According to hybrid DFT (HSE06), the point defect Pd$_{i}$ in diamond (carbon) (remark: a lower state may be missing; not converged with the cell's size; less sure for a partly filled d or f shell; the host's gap may be too narrow; this method missed its lab check) has an E(+/2+) - E$_{VBM}$ of 0.41 eV, an E$_{CBM}$ - E(+/2+) of 4.88 eV, an E(0/+) - E$_{VBM}$ of 1.18 eV, an E$_{CBM}$ - E(0/+) of 4.12 eV, an E(-/0) - E$_{VBM}$ of 3.20 eV and an E$_{CBM}$ - E(-/0) of 2.10 eV.
According to r2SCAN+rVV10 + SOC, a vacancy of In beside a vacancy of Se in free-standing monolayer InSe (remark: such values missed their lab check) has an E(+/2+) - E$_{VBM}$ of -0.81 eV, an E$_{CBM}$ - E(+/2+) of 2.85 eV, a Fermi-level position of the +2/+1 charge-state transition, with the vacuum level as zero of -7.05 eV, an E(0/+) - E$_{VBM}$ of 0.77 eV, an E$_{CBM}$ - E(0/+) of 1.27 eV and a Fermi-level position of the +1/0 charge-state transition, with the vacuum level as zero of -5.47 eV.
At the G0W0 from r2SCAN + r2SCAN relaxation energies level, interstitial Cl in alpha-Al2O3 [R-3c] (remark: a lower state may be missing; the guest may have taken a host atom's site; an unsure finite-size correction; the host's gap may be too narrow; the carriers probably lie mostly on the host's atoms; not converged with the cell's size; not checked against measurements) shows an E(+/3+) - E$_{VBM}$ of 2.21 eV.
At the hybrid DFT (HSE06) level, the point defect V$_{Ge}$ in zinc blende Si$_{0.5}$Ge$_{0.5}$ [F$\bar{4}$3m, No. 216] (ordered alloy, total magnetic moment 2 μB for q = -2 and 1 μB for q = -3) (remark: the same atoms are lower as another defect; the spin is unsure; it has rearranged away from the named sites) shows an E(3-/2-) - E$_{VBM}$ of 0.45 eV and an E$_{CBM}$ - E(3-/2-) of 0.64 eV.
At the DFT (r2SCAN) level, N on O's site in amorphous InGaZnO4 of low density (4.75 g/cm³) (at an O site originally bonded to Ga at 1.82 Å, In at 2.15 Å, In at 2.16 Å) (remark: a learned potential made the glass; not checked against measurements, and a related check on crystals missed; one site in one model) shows an E(-/+) - E$_{VBM}$ of 0.51 eV.
According to DD-RSH-CAM, interstitial B in rhombohedral YOF [R-3m] (remark: a lower state may be missing; the host's gap may be too wide; this method missed its lab check) has an E(+/3+) - E$_{VBM}$ of 5.83 eV, an E$_{CBM}$ - E(+/3+) of 2.69 eV, an E(0/+) - E$_{VBM}$ of 6.04 eV, an E$_{CBM}$ - E(0/+) of 2.48 eV, an E(3-/2-) - E$_{VBM}$ of 7.12 eV and an E$_{CBM}$ - E(3-/2-) of 1.40 eV.
According to r2SCAN with HSE06 band edges, the point defect C$_{i}$ in sellaite (magnesium difluoride) (remark: a lower state may be missing; an unsure finite-size correction; the host's gap may be too narrow) has an E(2+/4+) - E$_{VBM}$ of 1.91 eV, an E$_{CBM}$ - E(2+/4+) of 7.56 eV, an E(0/2+) - E$_{VBM}$ of 4.56 eV and an E$_{CBM}$ - E(0/2+) of 4.91 eV.
According to DD-r2SCAN, Nb on Si's site in diamond cubic Si [Fd-3m] (in its lowest form at each charge) has an E(0/+) - E$_{VBM}$ of 0.34 eV, a pressure coefficient of the energy separation from the VBM up to the (+1/0) level of 59 meV/GPa and a rate of change with pressure of E$_C$ − E$_T$ for the (+1/0) level of -76 meV/GPa. In experiments on Si (Fd-3m), the defect level below the conduction band is 0.62 eV (for Nb, donor, Nb implanted, junction space-charge techniques).
At the hybrid DFT (HSE06) level, the point defect Al$_{Si}$ in hafnon (hafnium(IV) silicate) (total magnetization (μB): 1 for q = 0, 0 for q = -1) (remark: the same atoms are lower as another defect) shows an E(-/0) - E$_{VBM}$ of 0.65 eV and an E$_{CBM}$ - E(-/0) of 6.59 eV.
According to hybrid DFT (HSE06), a vacancy of O next to a vacancy of Zr in monoclinic ZrO2 [P21/c] (in its lowest form at each charge) (remark: its two charges lie on unlike sites or axes; not checked against measurements) has an E(3-/2-) - E$_{VBM}$ of 4.98 eV, a pressure coefficient of the energy separation from the VBM up to the (-2/-3) level of 13 meV/GPa and a rate of change with pressure of E$_C$ − E$_T$ for the (-2/-3) level of -17 meV/GPa.
At the DD-RSH-CAM level, the point defect N$_{i}$ in cubic calcium difluoride (remark: a lower state may be missing; the host's gap may be too wide; this method missed its lab check) shows an E(0/+) - E$_{VBM}$ of 6.79 eV, an E$_{CBM}$ - E(0/+) of 6.55 eV, an E(-/0) - E$_{VBM}$ of 7.59 eV, an E$_{CBM}$ - E(-/0) of 5.75 eV, an E(2-/-) - E$_{VBM}$ of 9.40 eV and an E$_{CBM}$ - E(2-/-) of 3.94 eV.
At the hybrid DFT (HSE06) level, Au on Al's site in InAl7N8 [Cm] (an ordered alloy, on the 4b site with 4 N neighbours at a mean 1.90 Å) (remark: spin-orbit coupling matters here, and is left out; less sure for a partly filled d or f shell; the host's gap may be too narrow) shows an E(2-/-) - E$_{VBM}$ of 2.68 eV and an E$_{CBM}$ - E(2-/-) of 1.87 eV.
At the r2SCAN with HSE06 band edges level, the point defect Ca$_{C}$ in 3C-carborundum [F$\bar{4}$3m, No. 216] (remark: may be too deep; only probably shallow) shows an E(0/+) - E$_{VBM}$ of 2.18 eV and an E$_{CBM}$ - E(0/+) of 0.05 eV.
According to hybrid DFT (HSE06), monolayer puckered SnSe (free-standing) containing Bi_Se (remark: an unsure charge correction; such values missed their lab check) has an E(+/2+) - E$_{VBM}$ of -0.12 eV, an E$_{CBM}$ - E(+/2+) of 1.72 eV and a Fermi-level position of the +2/+1 charge-state transition, with the vacuum level as zero of -4.90 eV.
At the rev-vdW-DF2 level, Na_W defect in a free-standing 2H-WS$_2$ monolayer (remark: such values missed their lab check) shows an E(0/+) - E$_{VBM}$ of 0.04 eV, an E$_{CBM}$ - E(0/+) of 1.82 eV, a Fermi-level position of the +1/0 charge-state transition, with the vacuum level as zero of -5.89 eV, an E(-/0) - E$_{VBM}$ of 0.96 eV, an E$_{CBM}$ - E(-/0) of 0.91 eV and a Fermi-level position of the 0/-1 charge-state transition, with the vacuum level as zero of -4.97 eV.
According to r2SCAN with HSE06 band edges + a hydrogenic model with r2SCAN's band mass, the point defect Li$_{i}$ in monoclinic gallium sesquioxide (remark: a lower state may be missing; the host's gap may be too narrow) has an E(0/+) - E$_{VBM}$ of 4.17 eV and an E$_{CBM}$ - E(0/+) of 0.03 eV.
At the r2SCAN+rVV10 + SOC level, a single W vacancy in suspended monolayer 2H-WSe$_2$ subjected to 2% equibiaxial tension (remark: such values missed their lab check) shows an E(2-/-) - E$_{VBM}$ of 1.52 eV, an E$_{CBM}$ - E(2-/-) of -0.36 eV and a Fermi-level position of the -1/-2 charge-state transition, with the vacuum level as zero of -3.64 eV.
According to r2SCAN with HSE06 band edges, the point defect Cr$_{i}$ in tetragonal lead(II) titanate (remark: a lower state may be missing; less sure for a partly filled d or f shell; the host's gap is unsure) has an E(2+/3+) - E$_{VBM}$ of 0.92 eV and an E$_{CBM}$ - E(2+/3+) of 2.13 eV.
According to hybrid DFT (HSE06), Ru on Ba's site in tetragonal BaTiO3 [P4mm] (remark: the perfect host is probably unstable at 0 K; less sure for a partly filled d or f shell; the host's gap is unsure) has an E(2+/4+) - E$_{VBM}$ of 1.24 eV, an E$_{CBM}$ - E(2+/4+) of 2.13 eV, an E(+/2+) - E$_{VBM}$ of 1.90 eV, an E$_{CBM}$ - E(+/2+) of 1.47 eV, an E(0/+) - E$_{VBM}$ of 2.30 eV and an E$_{CBM}$ - E(0/+) of 1.07 eV.
According to G0W0 from r2SCAN + r2SCAN relaxation energies, the point defect Se$_{O}$ in ferroelectric orthorhombic hafnium(IV) oxide (site 4a, local environment Hf: 3, O: 1, mean bond length at the site 2.21 Å) (remark: the host's gap may be too narrow; the carriers probably lie mostly on the host's atoms; not converged with the cell's size; not checked against measurements) has an E(0/2+) - E$_{VBM}$ of 2.14 eV.
At the G0W0 from r2SCAN + r2SCAN relaxation energies level, the point defect Pd$_{i}$ in cubic yttrium sesquioxide (remark: a lower state may be missing; less sure for a partly filled d or f shell; a charge may not be stable; the carriers may be the host's own; the host's gap may be too narrow; not converged with the cell's size; not checked against measurements) shows an E(3-/2-) - E$_{VBM}$ of 6.19 eV.
At the r2SCAN with HSE06 band edges + a polaron self-interaction correction level, the point defect B$_{Si}$ in orthorhombic Si$_2$CN$_4$ (silicon carbodiimide nitride) [Aea2, No. 41] (remark: the host's gap may be too narrow; this method missed its lab check) shows an E(-/0) - E$_{VBM}$ of 1.77 eV and an E$_{CBM}$ - E(-/0) of 4.00 eV.
According to hybrid DFT (HSE06), N occupying the oxygen site in amorphous 10:1:1 In-Ga-Zn oxide (in place of an O atom that had two Ga neighbors at 1.84 and 1.86 Å and one Zn neighbor at 1.94 Å) (remark: a learned potential made the glass; not checked against measurements, and a related check on crystals missed; one site in one model; includes a lasting rearrangement of the glass) has an E(-/+) - E$_{VBM}$ of 2.14 eV.
At the r2SCAN with HSE06 band edges level, interstitial Ta in wurtzite GaN [P63mc] (remark: a lower state may be missing; spin-orbit coupling matters here, and is left out; less sure for a partly filled d or f shell; the host's gap may be too narrow; the guest may have taken a host atom's site) shows an E(+/2+) - E$_{VBM}$ of 2.89 eV and an E$_{CBM}$ - E(+/2+) of 0.33 eV.